DFT results

PBEsol on rescaled r2SCAN geometries run on cubic scandium trialuminide [Pm-3m, no. 221], isolated [111] wire in vacuum, 1.31 nm in diameter,, 56 atoms per repeat, as Al42Sc14 finished: density of states at the Fermi level = 0.387 states/(eV atom)